First-principles data

post-reaction complex of the gas-phase protolysis Mo(CH2CHCH2)4 + HI → Mo(CH2CHCH2)3I + CH3CHCH2, 2S+1 = 1 by ωB97X-D3(BJ) -> Mo-C bond length (bond that breaks during the reaction) 4.26 Å, MBO of the Mo–C bond that breaks in the reaction 0.00, H-I bond length (bond that breaks during the reaction) 3.27 Å, MBO of the H–I bond that breaks in the reaction 0.00, Mo-I internuclear distance for the bond formed in going from reactants to products 2.73 Å, Mayer bond order (MBO) of the Mo–I bond created during the reaction 1.04
reactant complex of the gas-phase reaction MoH2Cp2 + SiF(OSiH3)3 → MoH2CpF + Si(OSiH3)3(cyclo[CHCHCHCHCH]), singlet; second reactant: a molecular model of a fluoride; surface modeled: silica by ωB97X-D3(BJ) -> Mo-C bond length (bond that breaks during the reaction) 2.23 Å, MBO of the Mo–C bond that breaks in the reaction 2.47, Si-F bond length (bond that breaks during the reaction) 1.59 Å, MBO of the Si–F bond that breaks in the reaction 1.15, Mo-F internuclear distance for the bond formed in going from reactants to products 4.25 Å, Mayer bond order (MBO) of the Mo–F bond created during the reaction 0.00
gas-phase protolysis Mo(CH2CHCH2)Cp(CO)2 + H2O2 → Mo(OOH)Cp(CO)2 + CH3CHCH2 by ωB97X-D3(BJ) -> internuclear separation of the reacting Mo–C bond in the first reactant 2.20 Å, Mo-C Mayer BO (reacting bond, reactant 1) 1.98, first reactant's Hirshfeld charge on molybdenum 0.38 e, length of the reacting H–O bond in the second reactant 0.97 Å, H–O Mayer bond order in the second reactant (reacting bond) 0.98